{"compound": "TaMoS2Se2", "space_group": "P3m1, No. 156", "system": "neutral S vacancy (next to 3 Mo), 24 atoms per supercell", "method": "PBE+D3(BJ)", "mean outward shift of the defect site's first shell of neighbours [Å]": -0.018, "largest shift of a host atom [Å]": 0.073}
{"compound": "InAlO3", "space_group": "P63/mmc, No. 194", "system": "neutral Al vacancy, 30 atoms per supercell", "method": "DFT-PBE", "mean outward shift of the defect site's first shell of neighbours [Å]": 0.224, "largest shift of a host atom [Å]": 0.282}
{"compound": "lautite (CuAsS)", "system": "neutral S vacancy, 24 atoms per supercell", "method": "DFT-r2SCAN", "mean outward shift of the defect site's first shell of neighbours [Å]": 0.258, "largest shift of a host atom [Å]": 0.487}
{"compound": "BiPd", "space_group": "P63/mmc, No. 194", "system": "neutral Bi vacancy, 32 atoms per supercell", "method": "DFT-PBEsol", "mean outward shift of the defect site's first shell of neighbours [Å]": 0.012, "largest shift of a host atom [Å]": 0.072}
{"compound": "cinnabar-type HgTe", "system": "neutral Te vacancy, biaxially strained by +2.25% in the (0001) plane, cell of 24 atoms", "method": "DFT-PBEsol", "mean outward shift of the defect site's first shell of neighbours [Å]": -0.837, "largest shift of a host atom [Å]": 0.866}
{"compound": "Ag2In3", "space_group": "P-3m1, No. 164", "system": "neutral Ag vacancy, 30 atoms per supercell", "method": "DFT-PBEsol", "mean outward shift of the defect site's first shell of neighbours [Å]": -0.103, "largest shift of a host atom [Å]": 0.328}
{"compound": "Y2Sc3N5", "space_group": "C2/m, No. 12", "system": "neutral N vacancy (next to 3 Sc and 3 Y), 30 atoms per supercell", "method": "DFT-PBEsol", "mean outward shift of the defect site's first shell of neighbours [Å]": 0.090, "largest shift of a host atom [Å]": 0.127}
{"compound": "NbPtSSe3", "space_group": "P3m1, No. 156", "system": "neutral Nb vacancy, 24 atoms per supercell", "method": "PBE+D3(BJ)", "mean outward shift of the defect site's first shell of neighbours [Å]": -0.049, "largest shift of a host atom [Å]": 0.188}
{"compound": "CuAg7O4", "space_group": "R-3m, No. 166", "system": "neutral Ag vacancy (site 3 of 3), 24 atoms per supercell", "method": "DFT-PBEsol", "mean outward shift of the defect site's first shell of neighbours [Å]": -0.225, "largest shift of a host atom [Å]": 0.225}
{"compound": "CsTlClI", "space_group": "P4mm", "system": "neutral Cs-on-Tl antisite, 32-atom cell", "method": "DFT-PBEsol", "mean outward shift of the defect site's first shell of neighbours [Å]": 0.314, "largest shift of a host atom [Å]": 0.314}
{"compound": "Ga4Al2N3P3", "space_group": "P3m1, No. 156", "system": "neutral N vacancy (site 1 of 3), 36 atoms per supercell", "method": "DFT-PBEsol", "mean outward shift of the defect site's first shell of neighbours [Å]": -0.098, "largest shift of a host atom [Å]": 0.776}
{"compound": "Sn3Ge4Si3", "space_group": "P1", "system": "neutral Ge vacancy (next to 2 Ge, 1 Si and 1 Sn), 30-atom cell", "method": "DFT-r2SCAN", "remark": "doubtful: a label or description may not fit the structure that was computed", "mean outward shift of the defect site's first shell of neighbours [Å]": -0.469}
{"compound": "BiSb3Se2Te4", "space_group": "Cm, No. 8", "system": "neutral Te vacancy (site 3 of 4), 30 atoms per supercell", "method": "PBE+D3(BJ)", "mean outward shift of the defect site's first shell of neighbours [Å]": -0.140, "largest shift of a host atom [Å]": 0.150}
{"compound": "ScAlN2", "space_group": "Cmmm, No. 65", "system": "neutral N vacancy (next to 2 Al and 4 Sc), 32-atom supercell under +1.6% (110) biaxial strain ({100} of the parent cubic lattice)", "method": "DFT-PBEsol", "mean outward shift of the defect site's first shell of neighbours [Å]": 0.060, "largest shift of a host atom [Å]": 0.121}
{"compound": "Mg3Zn2O5", "space_group": "R-3m, No. 166", "system": "neutral Mg vacancy (site 1 of 2), 40 atoms per supercell", "method": "DFT-PBEsol", "mean outward shift of the defect site's first shell of neighbours [Å]": 0.135, "largest shift of a host atom [Å]": 0.173}
{"compound": "Hf8C5", "space_group": "R-3m, No. 166", "system": "neutral C vacancy (site 3 of 3), 26 atoms per supercell", "method": "DFT-r2SCAN", "mean outward shift of the defect site's first shell of neighbours [Å]": 0.057, "largest shift of a host atom [Å]": 0.061}
{"compound": "Cd2MgZnS3Te", "space_group": "Pm, No. 6", "system": "neutral Cd-on-Zn antisite defect, 32 atoms per supercell", "method": "DFT-r2SCAN", "mean outward shift of the defect site's first shell of neighbours [Å]": 0.165, "largest shift of a host atom [Å]": 0.175}
{"compound": "RbLuSe2", "space_group": "R-3m, No. 166", "system": "neutral Se vacancy, 28 atoms per supercell", "method": "DFT-PBE", "mean outward shift of the defect site's first shell of neighbours [Å]": -0.008, "largest shift of a host atom [Å]": 0.060}
{"compound": "2H-MoS2", "space_group": "P63/mmc, No. 194", "system": "neutral Mo vacancy, 24 atoms per supercell", "method": "rev-vdW-DF2", "mean outward shift of the defect site's first shell of neighbours [Å]": -0.008, "largest shift of a host atom [Å]": 0.030}
{"compound": "InGa5N6", "space_group": "P3m1, No. 156", "system": "neutral N vacancy (site 5 of 6), 36 atoms per supercell", "method": "DFT-PBE", "mean outward shift of the defect site's first shell of neighbours [Å]": -0.064, "largest shift of a host atom [Å]": 0.260}
{"compound": "GeSi3", "space_group": "Amm2, No. 38", "system": "neutral Ge-on-Si antisite defect (next to 4 Si), biaxially strained by +0.75% in the (11-20) plane, cell of 32 atoms", "method": "DFT-PBEsol", "mean outward shift of the defect site's first shell of neighbours [Å]": 0.034, "largest shift of a host atom [Å]": 0.042}
{"compound": "YCu2", "space_group": "Imma", "system": "neutral Cu vacancy, 24-atom cell", "method": "DFT-PBEsol", "mean outward shift of the defect site's first shell of neighbours [Å]": 0.001, "largest shift of a host atom [Å]": 0.086}
{"compound": "Ga3Al5As4Sb4", "space_group": "P3m1, No. 156", "system": "neutral As vacancy (site 3 of 4), 48 atoms per supercell", "method": "DFT-PBEsol", "mean outward shift of the defect site's first shell of neighbours [Å]": -0.245, "largest shift of a host atom [Å]": 0.576}
{"compound": "SnSSe", "space_group": "Imma, No. 74", "system": "neutral Se-on-S antisite defect, 24 atoms per supercell", "method": "DFT-r2SCAN", "mean outward shift of the defect site's first shell of neighbours [Å]": 0.020, "largest shift of a host atom [Å]": 0.028}